Calculations on La13Nd6O28 (space group P-3m1) with DFT (r2SCAN) yield an energy of formation of -3.59 eV/atom. With DFT (r2SCAN), we obtain for the (0001) face of rhombohedral K14Zn3As6O (space group #148) an adsorption energy of whole CH4 in r2SCAN of -0.20 eV. With r2SCANh, we obtain for triclinic K16PdTi15S40 (space group #1) a computed band gap with spin-orbit coupling of 1.33 eV, a density of 2.60 g/cm³ and an energy above competing phases of 40 meV/atom. Calculations on MgIn2O4 (space group P4122) with DFT (r2SCAN) yield a volume of 12.5 Å³/atom. Calculations on Ti2Nb4Cd4Al2C3 (space group R-3m) with r2SCAN+rVV10 yield a shear modulus of 76 GPa and a Young's modulus of 192 GPa. With hybrid DFT (HSE06), we obtain for Fr3SbTe3 (space group P213) a computed least direct gap of 2.44 eV. With DFT (r2SCAN), we obtain for Zr4Nb4Si8Sb4Se3S (space group P4mm) a volume of 18.7 Å³/atom. With r2SCAN+rVV10, we obtain for NaLi2Mg6Ga3Te12 (space group I-42m) a bulk modulus of 34 GPa. With DFT (r2SCAN), we obtain for the (010) face of orthorhombic Ni3Te (space group #63) (slab: large) an adsorption energy of F by r2SCAN of -0.12 eV. Calculations on triclinic La16O23(O2) (space group #1) with DFT (r2SCAN) yield a shear modulus of 42 GPa and a Young's modulus of 113 GPa. Calculations on the (11-20) face of trigonal ReSiP (space group #156) with DFT (r2SCAN) yield a surface energy of 1.90 J/m2. Calculations on the (100) surface of LuHf2Pt3SnGeBi (space group C2221) with DFT (r2SCAN) yield a surface energy of 1.51 J/m2. With DFT (r2SCAN), we obtain for ThAgAsO (space group P4/nmm) (elements: metals) an energy of the cheapest swap of two unlike atoms of 3.43 eV. With hybrid DFT (HSE06), we obtain for rhombohedral CsNdTeSe (space group #160) (remark: 4f levels left out) a computed least direct gap of 2.75 eV and a computed band gap with spin-orbit coupling of 1.82 eV. With DFT (r2SCAN), we obtain for CuGeAsSe (space group R3m) a density of 5.54 g/cm³, an energy above competing phases of -4 meV/atom, a cohesive energy of 3.48 eV/atom and a states at Fermi level of 0.12 per eV per atom. With DFT (r2SCAN), we obtain for the (021) face of monoclinic KNa11BiNb3O16 (space group #8) a surface energy of 0.45 J/m2. With DFT (r2SCAN), we obtain for triclinic Mg2S2Br3 (space group #2) a bulk modulus of 11 GPa. With r2SCAN+U+rVV10, we obtain for NiCrO4 (space group R-3) an energy of formation of -1.45 eV/atom. Calculations on NbMo3B4 (space group Cm) with DFT (r2SCAN) yield an energy of formation of -0.60 eV/atom. With DFT (r2SCAN), we obtain for orthorhombic RbMo2O6 (space group #65) a shear modulus of 48 GPa and a Young's modulus of 124 GPa. With DFT (r2SCAN), we obtain for helium at an interstitial site in rhombohedral KZr2NiIr3PdAl2SbAs (space group #160) a change of the cell's net moment with one He atom added of 0.00 μB. With hybrid DFT (HSE06), we obtain for orthorhombic Th3GeSi4 (space group #43) a density of 8.24 g/cm³. With the study of adsorption in HSE06 (starting from r2SCAN's structures), we obtain for the (11-20) face of rhombohedral ordered ZnTe0.5Se0.5 (space group #160) an adsorption energy of CO by HSE06 of -0.20 eV. Calculations on the (100) face of orthorhombic iridium monoboride (space group #63) with learned potential, on a structure that it relaxed and DFT didn't yield an adsorption energy of H by a learned potential, on a structure that it relaxed and DFT didn't of -0.47 eV, an adsorption energy of S by a learned potential, on a structure that it relaxed and DFT didn't of -0.56 eV, an adsorption energy of Cl by a learned potential, on a structure that it relaxed and DFT didn't of -1.17 eV, an adsorption energy of CO by a learned potential, on a structure that it relaxed and DFT didn't of -0.78 eV, an adsorption energy of F by a learned potential, on a structure that it relaxed and DFT didn't of -1.36 eV and an adsorption energy of P by a learned potential, on a structure that it relaxed and DFT didn't of -0.12 eV.